Computed values

HSE06 predicts that tetragonal Pb4STe2Se (space group I4/mmm) (remark: doubtful: the cell and its end members may not have kept one structure) has a ΔH_mix relative to Pb4STe3 (P4/mmm) and Pb4SSe3 (P4/mmm) of 11.07 meV atom⁻¹.